| Compound | System | Method | Remark | Result |
|---|---|---|---|---|
| Mg_6 cluster adsorbed on bare tetragonal W2N(001) adopting the β-Mo2N structure | lowest flat-lying form | PBEsol | the surface is metastable, as it has a lower form | d_min(Mg-Mg) in the cluster 3.01 Å; distance to the nearest surface N atom 2.11 Å; net atomic charge summed over the cluster, Bader method 6.66 e; ms of the cluster (Hirshfeld, net) 0.0 μ_B; metal–support adhesion energy of the whole cluster, with the free cluster held in its adsorbed shape (positive if bound) 12.68 eV |
| 4-atom Mg cluster on TiN(111) capped by 1 ML F occupying the N sites of the following layer | lowest heaped or upright form | r2SCAN+rVV10 | an idealized termination | d_min(Mg-Mg) in the cluster 2.86 Å; distance to the nearest surface F atom 2.09 Å; net atomic charge summed over the cluster, Bader method 2.19 e; ms of the cluster (Hirshfeld, net) 0.0 μ_B; metal–support adhesion energy of the whole cluster, with the free cluster held in its adsorbed shape (positive if bound) 2.04 eV |
| a 3-atom Mg cluster on Si(100)-(2×1), with one H on each dimer atom | lowest heaped or upright form | r2SCAN+rVV10 | - | d_min(Mg-Mg) in the cluster 3.10 Å; distance to the nearest surface H atom 2.83 Å; net atomic charge summed over the cluster, Bader method 1.19 e; ms of the cluster (Hirshfeld, net) 0.0 μ_B; metal–support adhesion energy of the whole cluster, with the free cluster held in its adsorbed shape (positive if bound) 1.00 eV |
| a 6-atom Mg cluster on Rh(111) | lowest flat-lying form | PBEsol | - | d_min(Mg-Mg) in the cluster 3.03 Å; distance to the nearest surface Rh atom 2.48 Å; net atomic charge summed over the cluster, Bader method 6.21 e; ms of the cluster (Hirshfeld, net) 0.0 μ_B; metal–support adhesion energy of the whole cluster, with the free cluster held in its adsorbed shape (positive if bound) 13.74 eV |